compound  symmetry  system  functional  remark  result
α-cristobalite SiO2(101) with 4.9 single silanols per nm²  -  reaction O-H* + Zr(NMe2)4 → O-Zr(NMe2)3* + HNMe2 (first ligand exchange), 1.63 nm² cell  RPBE//r²SCAN+rVV10  not checked against measurements  adsorption energy before reaction (negative if bound) 0.24 eV; reaction energy (from the separated reactants to the separated products) -0.91 eV; reaction energy (from the separated reactants to the separated products, at the best site found) -0.79 eV; reaction energy (from the separated reactants to the adsorbed products, before desorption) -0.75 eV; desorption energy of the gaseous product -0.16 eV
reaction Al(N(CH3)2)(Cp)* → Al(N(CH3)2)* + (Cp)* on Al-terminated Al3Ti(110)  -  -  r²SCAN+rVV10//rev-vdW-DF2  the same calculation in rev-vdW-DF2 missed its lab check; the saddle has no imaginary mode on a rigid slab  activation barrier from the adsorbed reactant 1.07 eV
the gas-phase reaction Al(dmap)3 → Al(dmap)2 + dmap  -  dmap: 1-dimethylamino-2-propoxo  a collision-limit estimate on ωB97M(2)//PBE0-D3(BJ)  not checked against measurements  log10 of an upper bound on the high-pressure rate constant in s⁻¹ (200 °C) -35.2; log10 of an upper bound on the high-pressure rate constant in s⁻¹ (300 °C) -25.3; log10 of an upper bound on the high-pressure rate constant in s⁻¹ (400 °C) -18.3
carbon interstitial in an amorphous HfO2 capacitor stack with Ru(0001) electrodes  -  at interface 1, 1.0 Å away from the last atomic plane of the electrode, 10.5×10¹³ cm⁻²  r²SCAN  one site in one model; not checked against measurements  formation energy at the electrode's Fermi level (against graphite) 0.10 eV
aqueous [In(C2O4)2(H2O)2]⁻  -  distorted octahedral, singlet, ligand bound by 4 carboxyl O; ligand, in any protonation state: oxalate  ωB97M-V/SMD//B3LYP-D4 with no outer waters  -  intrinsic atomic orbital charge on In 1.63 e; mean intrinsic atomic orbital charge per oxalate ligand -1.49 e; mean intrinsic atomic orbital charge per water ligand 0.17 e; intrinsic atomic orbital charge on the most positive H 0.442 e
solid C6H16F4N2Si (SMILES C[N+]1(C)CC[N+](C)(C)[Si-2]1(F)(F)(F)F)  -  crystallizing as discrete molecules in P21, with Z = 2 for the primitive cell  rev-vdW-DF2  this method missed its lab check on differences between like compounds; melting and decomposition are ignored; this functional's sublimation energies depend on the pseudopotentials  log10 of the vapor pressure in Pa (25 °C) -6.0; log10 of the vapor pressure in Pa (150 °C) 0.3; log10 of the vapor pressure in Pa (200 °C) 1.8; log10 of the vapor pressure in Pa (250 °C) 3.1; sublimation temperature at a vapor pressure of 1 Torr 483 K
amorphous In-Ga-Zn-O (In:Ga:Zn = 5:1:3)  -  O atom (bonded to 1 In and 3 Zn; 3.74 Å from the defect) at interstitial H (charge +1; as a hydroxyl; nearest metals Zn at 2.3 Å, In at 2.6 Å, In at 2.7 Å, In at 2.8 Å and In at 2.9 Å)  HSE06 on r²SCAN geometries  such values missed their lab check; a learned potential made the glass; the sign means little, as η is near 1  quadrupole coupling C_Q of ¹⁷O 2.16 MHz
hydrogenated amorphous silicon carbide (SiC:H) with 42% H (modelled as Si40C44H60)  -  reaction Si-H + NH3 → Si-NH2 + H2 of one molecule with one Si-H bond, at one 1.49 Å bond picked as typical, with the attacked Si bonded to 1 H, 2 C and 1 Si, and the leaving H to 1 Si  PBE0-D3(BJ) on r²SCAN+rVV10 geometries  the same calculation in r2SCAN+rVV10 missed its lab check on reaction energies; the glass is a bond-switching model  reaction energy (from the free gas and the empty glass, with the by-product removed to the gas, negative if favourable) -0.16 eV
SiCl4 on clean IrO2(110)  -  undissociated, 0.83 molecules/nm²  r²SCAN+rVV10  the thin slab distorts; at best metastable, as a reacted form is lower in r2SCAN+rVV10  net Bader charge on the adsorbate 0.26 e; work function change on adsorption -1.10 eV
an isolated pair of neutral Mg and Ag atoms  -  lowest electronic state found, relative to the separate atoms  scalar-relativistic r²SCAN  not checked against measurements  interaction energy (1.8 Å apart) 2.252 eV; interaction energy (2 Å apart) 0.263 eV; interaction energy (2.2 Å apart) -0.627 eV; interaction energy (2.4 Å apart) -0.964 eV
bare Ru(0001) surface  -  reaction Hf(NEtMe)4 → Hf(NEtMe)3* + NEtMe* (Hf(NEtMe)4 = tetrakis(ethylmethylamido)hafnium) at a full inhibitor layer of trimethoxy(propyl)silane (bound by Si(nPr)(OMe)3 → SiC6H15O3* + ½ H2; 1.9 per nm²), 1.57 nm² slab cell, gas phase at 10 Pa  transition-state theory on rev-vdW-DF2//r²SCAN+rVV10  not checked against measurements; the inhibitors move aside, over an unknown barrier; with estimated vibrations  log10 of the rate constant of the reaction from the adsorbed state in s⁻¹ (250 °C) -15.2
cubic Li2AuGa  F-43m  single-crystalline, (111) top surface, I ∥ [10-1], specularity parameter p = 0 at all surfaces  r²SCAN + a Boltzmann size-effect model  not checked against measurements; its bulk resistivity comes from a calculation that missed its lab check  thin-film resistivity at 295 K (5 nm thick) 17.1 μΩ cm; thin-film resistivity at 295 K (10 nm thick) 12.8 μΩ cm; thin-film resistivity at 295 K (20 nm thick) 10.5 μΩ cm